Calculated properties

SrMg2Cu2 in I4/mmm | MACE-MPA-0 (machine-learned potential) | elastic stiffness coefficient c44: 22.82 GPa | VRH Poisson's ratio: 0.294 | longitudinal acoustic velocity (polycrystalline average): 4.028 km s⁻¹ | transverse elastic wave velocity in the polycrystal: 2.175 km s⁻¹ | Debye characteristic temperature from elastic data: 256.0 K
titanium carbide Ti3C2 in P-3m1 | DFT-r2SCAN | DOS near E_F (about ±0.2 eV): 0.667 states/eV per atom | intraband plasma frequency ω_p (isotropic average): 3.155 eV | Drude ħω_p (ab-plane component): 3.489 eV | c-axis Drude plasma frequency: 2.346 eV | directionally averaged resistivity–mean free path product: 14.71 10⁻¹⁶ Ω m² | in-plane ρ_0 × λ (⊥ c): 11.84 10⁻¹⁶ Ω m²
zirconium gallium carbide Zr3GaC in Pm-3m | DFT-r2SCAN | volume: 18.2 Å³ per atom
barium lanthanum tin germanide BaLaSn2Ge2 in P-3m1 | DFT-PBEsol | intraband plasma frequency ω_p (isotropic average): 3.491 eV | Drude ħω_p (ab-plane component): 4.038 eV | c-axis Drude plasma frequency: 1.988 eV | directionally averaged resistivity–mean free path product: 24.19 10⁻¹⁶ Ω m² | in-plane ρ_0 × λ (⊥ c): 18.85 10⁻¹⁶ Ω m² | out-of-plane (c-axis) ρλ product: 55.78 10⁻¹⁶ Ω m²
strontium cadmium oxide Sr2CdO3 in I4/mmm | DFT-PBEsol | elastic stiffness coefficient c33: 190.3 GPa | elastic stiffness coefficient c44: 51.56 GPa | VRH Poisson's ratio: 0.265 | longitudinal acoustic velocity (polycrystalline average): 5.380 km s⁻¹ | transverse elastic wave velocity in the polycrystal: 3.042 km s⁻¹ | Debye characteristic temperature from elastic data: 403.9 K
molybdenum aluminum boride MoAlB4 in P6/mmm | rSCAN | volume: 8.5 Å³ per atom
Ru4Cu3NiP4 in P-43m, on the lattice of Ru4NiPd3P4 | DFT (LDA) | calculated band gap: 0.00 eV
tantalum iron cobalt silicide TaFeCoSi in F-43m | r²SCAN+rVV10 | DOS near E_F (about ±0.2 eV): 0.200 states/eV per atom | mean Fermi velocity ⟨v_F⟩: 3.033 10⁵ m/s | spin polarization near the Fermi level: 99.74 % | largest on-site spin moment: 1.208 μB
Ti4ZnAlN2 in P-6m2 | DFT-r2SCAN | ΔE_f: -1.23 eV per atom
Mg2Zn3CdS2Se4 in P1 | DFT-PBEsol | volume: 23.3 Å³ per atom
Ba4SeS2Te in Pmmm | SCAN | calculated lowest direct band-gap energy E_dir: 2.199 eV
TaO2 in P-3m1 | HSE06+D3(BJ) | lowest optical-branch frequency at the BZ center (negative for an imaginary mode): 353.4 cm⁻¹